{"formula": "(021) BeSiO3 surface", "sg": "#9", "xc": "r2SCAN", "remark": "may be polar", "surface energy [J/m²]": 1.36}
{"formula": "MgNiO2", "sg": "#166", "case": "temperature: 300, grain: 20, mass of: Mg, mass: 58.7", "xc": "Boltzmann equation in r2SCAN+U, with Mg's mass set to 58.7", "mean width of the phonons, as a share of their frequency, at 300 K by the Boltzmann equation in r2SCAN+U, with one element's mass changed [%]": 1.68, "share of the lattice thermal conductivity that is tunnelling between modes at 300 K by the Boltzmann equation in r2SCAN+U, with one element's mass changed [%]": 0.99, "share of the heat-carrying phonons' scattering that is by four-phonon collisions at 300 K by the Boltzmann equation in r2SCAN+U, with one element's mass changed [%]": 5.6, "free path beyond which half of the heat is carried at 300 K by the Boltzmann equation in r2SCAN+U, with one element's mass changed [nm]": 75.0}
{"formula": "YCo4Sn3Sb9", "sg": "#146", "xc": "HSE06", "calculated least direct gap [eV]": 0.54}
{"formula": "Pd5CuZn3", "sg": "#107", "xc": "phonons alone in PBEsol, at 300 K", "mean free path of electrons at 300 K [nm]": 35.5}